Simulation summary

We ran r²SCAN+rVV10 on an unsupported 5-cation-layer HfO$_2$ (111) slab cleaved from the monoclinic P21/c phase (with 4 × (O replaced by NH) on each face per 49 Å² cell) (remark: not checked against measurements; sensitive to the arrangement of H; the k-mesh can miss a band edge) and found that its electron affinity from the bulk CBM, averaged over both surfaces is 1.10 eV.

We ran DFT-r2SCAN on O-site Cl in monoclinic zirconium(IV) oxide (P2$_1$/c) (charge -1, on the O site with 3 Zr at 2.05 to 2.16 Å) and found that its Bader charge on a single O atom at 3.3 Å from the defect centre is -1.31 e, its Bader charge on a single Zr atom at 3.3 Å from the defect centre is 2.65 e, its Bader charge on a single Zr atom at 3.5 Å from the defect centre is 2.61 e, its Bader charge on a single Zr atom at 4.0 Å from the defect centre is 2.63 e, its Bader charge on a single O atom at 4.4 Å from the defect centre is -1.34 e and its Bader charge on a single Zr atom at 4.6 Å from the defect centre is 2.63 e.

We ran DFT-HSE06 on a-Al$_2$O$_3$/a-InGa$_3$Zn$_2$O$_8$ interface with a nearby oxygen vacancy (6.7 Å into the amorphous InGa3Zn2O8 from interface 2, total charge +1, reaction: H in the O vacancy → the vacancy + H on a nearby anion) (remark: one path at one site in one model; more than one step, with one saddle converged; the products have a lower arrangement; not checked against measurements) and found that its reverse barrier is 1.70 eV.

When an O atom (bonded to 1 H at 0.98 Å and 3 In at 2.11 to 2.34 Å; bonded to the added H; 2.3 Å into the amorphous In2O3 from the interface) at an O vacancy with added NH (charge +4; 1.3 Å into the amorphous In2O3 from the interface) in a stack of a-HfO$_2$/a-In$_2$O$_3$ stack is calculated with DFT-HSE06 (remark: one small model of the interface; includes a wider rearrangement of the stack; atoms move off their sites; the passivant doesn't stay bonded at the defect), the ground-state IAO charge of O is -0.74 e.

When the reaction AsH3 → AsH2* + H* on a-Al$_2$O$_3$ with a surface OH coverage of 7.2 per nm² (1.11 nm² cell) is calculated with rev-vdW-DF2//r²SCAN+rVV10 (remark: r2SCAN+rVV10 missed its lab check on barriers; one patch of a glass that a learned potential made; the slab has a lower form), the activation energy E$_a$ referenced to the adsorbed state is 1.88 eV and the transition-state level, with the zero of energy at the separated reactants is 1.53 eV.

When an O atom (bonded to 2 In and 1 Zn; to 3 In and 1 Zn without the defect; 2.77 Å from the defect) at an O vacancy holding one H (charge +1; as H on metal; the missing O was bonded to 1 In, 2 Ga and 1 Zn; nearest metals Ga at 1.8 Å, Zn at 2.0 Å, Ga at 2.3 Å, In at 2.6 Å and In at 3.3 Å) in non-crystalline In–Ga–Zn oxide with [In]:[Ga]:[Zn] = 2:1:3 is calculated with DFT-r2SCAN (remark: not checked against measurements; a learned potential made the glass; without the cell's charged background, about 0.2 eV higher per unit of positive charge; with the core hole its sign may differ), the initial-state O 1s core-level binding energy shift relative to the O average in the defect-free film is 0.17 eV and the O 1s BE shift (initial state only, same atom, defective minus pristine) is -0.02 eV.

We ran r²SCAN ΔSCF on r²SCAN+rVV10 geometries on a Hf atom (in C12H30HfN3; bonded to 3 N, and to Si of the surface) of the adsorbed product of the step Si-H* + Hf(NEt2)4 → Si-Hf(NEt2)3* + HNEt2 on H–Si(100)(2×1) with one Si–H bond per dimer atom (coverage 0.85 per nm²) (remark: not checked against measurements; the product may have lower forms; less sure for a transition metal in a compound) and found that its core-level Hf 4f7/2 binding-energy shift (relative to Hf bonded to 4 N in gaseous Hf(NEt2)4) is 0.03 eV, its initial-state part of the Hf 4f7/2 shift (relative to Hf bonded to 4 N in gaseous Hf(NEt2)4) is 1.35 eV and its final-state (screening) part of the Hf 4f7/2 shift (relative to Hf bonded to 4 N in gaseous Hf(NEt2)4) is -1.32 eV.

When gaseous NbF2Cl2 (name: dichlorodifluoroniobium) is calculated with binary-encounter-Bethe (BEB) theory on Hartree-Fock orbitals with an ωB97M-V threshold (remark: not checked against measurements; Hartree-Fock's electronic state may differ from DFT's), the total electron ionization cross section at 10 eV is 0.103 Å², the total electron ionization cross section at 12 eV is 0.248 Å², the total electron ionization cross section at 15 eV is 0.898 Å², the total electron ionization cross section at 20 eV is 3.13 Å², the total electron ionization cross section at 30 eV is 6.76 Å² and the total electron ionization cross section at 50 eV is 10.0 Å².

We ran r²SCAN + SOC on CaGaSn (P63/mmc) (r2SCAN structure) and found that its ballistic conductance per unit area across the (0001) plane is 0.0799 ×10¹⁵ S/m², its ballistic conductance per unit area across the (10-10) plane is 0.0704 ×10¹⁵ S/m², its ballistic conductance per unit area across the (11-20) plane is 0.0681 ×10¹⁵ S/m² and its ballistic conductance per unit area across the (10-11) plane is 0.0716 ×10¹⁵ S/m².

We ran LAK on r²SCAN geometries on an O atom (neighbours Zn at 1.95 Å (which has 4 O), Zn at 1.99 Å (5 O), Zn at 2.13 Å (4 O), In at 2.14 Å (3 O); 3.32 Å from the defect) at an O vacancy holding one H (charge 0; as H on metal; the missing O was bonded to 1 In and 2 Ga; nearest metals In at 1.9 Å, Zn at 2.0 Å, In at 2.4 Å, In at 2.5 Å and Ga at 3.4 Å) in non-crystalline In–Ga–Zn oxide with [In]:[Ga]:[Zn] = 4:1:1 (remark: a learned potential made the glass; the structure isn't a minimum in HSE06; this form is never the stable one in HSE06) and found that its N$_s$↑ − N$_s$↓ in the atom's PAW sphere is 0.004 electrons and its n$_p$↑ − n$_p$↓ within the atomic PAW sphere is 0.059 electrons.

When substitutional Au on the Al sublattice paired with a single Al vacancy in AuAl (P2$_1$/m) (cell with β = 92°) is calculated with r²SCAN + transition-state theory with r²SCAN vibrations (remark: this method missed its lab check on diffusion in compounds; a lower path may exist), the lg D of the migrating defect in the [010] direction (b axis), D in cm² s⁻¹, 300 °C is -8.4.

We ran rev-vdW-DF2//r²SCAN+rVV10 on the etch step (*O)Si(CH3)3 + HCl(g) + H2O(g) → (*O)SiCl(CH3)2 + CH4(g) + H2O(g) (HCl replacing CH3, with H2O as the proton's relay) on silylated alpha-cristobalite SiO$_2$ (101) surface, 2.4 O-SiMe3 and 2.4 OH per square nanometer (1.63 nm² cell) (remark: r2SCAN+rVV10 missed its lab check on barriers; a higher saddle may lie on the way) and found that its activation energy E$_a$, referenced to the adsorbed state is 2.35 eV, its relative energy of the transition state, with the separated reactants as zero is 1.13 eV and its E$_a$,rev (from the adsorbed products) is 2.80 eV.

When bis(acetylacetonato)dioxomolybdenum adsorbed on a full inhibitor layer of acetic acid (bound by AcOH + NH2* → C2H3O2* + NH3; 4.3 per nm²) on non-crystalline Si$_3$N$_4$ with 4.3 surface NH$_2$ and 4.3 surface NH per square nanometer (1.16 nm² cell) is calculated with r²SCAN+rVV10 (remark: one patch of a glass that a learned potential made; the slab has a lower form), the shortest distance from the molecule's H to an inhibitor's O is 2.22 angstrom, the precursor Mo height above the top non-hydrogen atom of the undisturbed layer is 0.7 angstrom and the q$_{Bader}$ of the adsorbed molecule is -0.01 e.

We ran rev-vdW-DF2 on the reaction Si(CH3)2(N(C(CH3)(NCH3))(CH3))* → Si(CH3)(N(C(CH3)(NCH3))(CH3))* + CH3* on Ni(111) (remark: this method missed its lab check) and found that its E$_a$ from the adsorbed reactant is 0.74 eV.

We ran a mean-field microkinetic model on optB88-vdW//rev-vdW-DF2 (worse than guessing on published processes) on thermal ALD of NiSi on Ni/Si-terminated NiSi(111) from Ni(tmeda)Cl2, then SiH2Cl2 (doses: 10 Pa for 2 s then 100 Pa for 10 s, with 5 s purges, tmeda: tetramethylethylenediamine) (remark: this model missed its lab check; growth from the precursor alone may be false; the model has no sink for the precursor's carbon, so any that stays limits growth; some by-products' volatility is assumed; no growth of NiSi; that may be false, as this functional puts deposition too far uphill) and found that its net Ni growth per cycle at 100 °C is 0.00 atoms/nm² and its net Si growth per cycle at 100 °C is 0.00 atoms/nm².

We ran LAK on r²SCAN geometries on an H atom (neighbours In at 1.82 Å (which has 4 O), In at 1.99 Å (4 O); nearest O at 2.48 and 2.71 Å) at an O vacancy holding one H (charge +1; as H on metal; the missing O was bonded to 3 In; nearest metals In at 2.1 Å, In at 2.1 Å, In at 2.1 Å, Ga at 3.5 Å and In at 3.8 Å) in non-crystalline In–Ga–Zn oxide with [In]:[Ga]:[Zn] = 3:1:1 (remark: such values missed their lab check, which had only other elements; a learned potential made the glass) and found that its ²H C_Q is 0.067 MHz and its EFG tensor asymmetry is 0.12.

When the dissociation of SeO$_2$ into SeO and O in the gas phase is calculated with B2GP-PLYP-D3(BJ)//ωB97X-D3(BJ) (remark: not checked against measurements), the dissociation energy at 0 K is 4.08 eV.

We ran r²SCAN+rVV10 on one H2O molecule in TiO$_2$ in non-crystalline form (at one cell's bottleneck, centred 1.88 Å from the nearest atom of the undisturbed glass, closest contact H to O 1.32 Å, at the transition state) (remark: a learned potential made the glass; for the intact gas, which may also react with the glass; the gas reacts beyond the saddle; a lower path may be missing) and found that its 7th highest guest harmonic frequency in the frozen-host approximation is 460 cm-1 and its 8th highest guest harmonic frequency in the frozen-host approximation is 400 cm-1.

We ran harmonic transition-state theory on r²SCAN+rVV10//rev-vdW-DF2 on CH$_3$CH(CH$_3$)NC(CH$_3$)(O)NCH(CH$_3$)CH$_3$(ads) → CH$_3$CH(CH$_3$)NC(CH$_3$)(O)NC(CH$_3$)CH$_3$(ads) + H(ads) on the Co(0001) surface (remark: the same calculation in rev-vdW-DF2 missed its lab check on barriers) and found that its log10 k$_f$(200 °C) in s⁻¹ is 9.0, its log10 k$_f$(300 °C) in s⁻¹ is 9.7, its log10 k$_f$(400 °C) in s⁻¹ is 10.1 and its log10 of the reverse rate constant in s⁻¹ at 300 °C, per site at unit coverages is 7.4.

When a surface Ta atom (bonded to 10 Ta, and to C of the adsorbate; 0.1 Å above the adsorbate-free surface's top heavy atom) beside reacted acetic acid (split into C2H3O (on Ta) and OH (on Ta)) on bare Ta(110) (coverage 0.81 per nm²) is calculated with r²SCAN ΔSCF on r²SCAN+rVV10 geometries (remark: other products may be lower), the Ta 4f7/2 XPS peak position on a Fermi-referenced binding-energy scale calibrated with one measured line is 22.18 eV, the Ta 4f7/2 BE shift from the substrate signal is 0.61 eV, the Ta 4f7/2 XPS shift due to initial-state effects, measured from the substrate's own peak is 0.69 eV and the core-hole screening contribution to the Ta 4f7/2 BE shift relative to the substrate signal is -0.08 eV.

We ran r²SCAN+rVV10 on polar orthorhombic (Pca21) ZrO2 with Ca on 3.12% of the cation sites, compensating vacancies on 1.56% of the O sites and uncompensated vacancies on 1.56% of the O sites (stress-free, one quasi-random Zr31CaO62 cell, uniform polarization reversal with the polar and spacer layers swapping roles) and found that its volume per cation site at the transition state is 34.03 Å^3 and its computed VBM–CBM gap (at the transition state) is 1.48 eV.

We ran DFT-PBEsol on wurtzite ZnO with Mg on 41.7% of the cation sites (stress-free, one quasi-random Zn28Mg20O48 cell, single domain) (remark: not checked against measurements) and found that its e$_{33}$ is 1.43 C/m², its e$_{31}$ is -0.64 C/m², its e$_{15}$ is -0.46 C/m² and its e31,f is -1.43 C/m².

When the reaction MoO2Cl* + H2 → (MoO2Cl·H2)* (with its H-H bond parted) on amorphous WO3 with 4.1 OH per nm² (a model of tungsten's native oxide), carrying the product of O-H* + MoO2Cl2 → O-MoO2Cl* + HCl (1.46 nm² cell, gas at 10 Pa) is calculated with transition-state theory on rev-vdW-DF2//r²SCAN+rVV10 (remark: not checked against measurements; a spin crossing wasn't calculated; one patch of a glass that a learned potential made; the path was followed in a higher electronic state; the precursor's own reaction is doubtful; with estimated vibrations), the lg(k/s⁻¹) for the reaction starting from the adsorbed state, 250 °C is -6.3.

We ran r²SCAN on r²SCAN+rVV10 geometries on an Al atom (in CH4AlO; bonded to O and C, and to 2 O of the surface) of the adsorbed product of the step O-AlMe2* + H2O → O-AlMe(OH)* + CH4 (earlier: AlMe3 monomer binds at O-H and loses Me as CH4) on amorphous InGaZnO$_4$ surface at a coverage of 6.9 OH per nm² (coverage 0.86 per nm²) (remark: one small patch, and a learned potential made the glass; the surface is metastable, as it has a lower form; the product may have lower forms) and found that its ground-state Bader charge of Al is 2.42 e, its QTAIM charge of Al in the presence of the core hole, including the hole's charge is 2.75 e and its core-hole-induced increase in the adsorbate's Bader electron count (overestimates CT) is 0.27.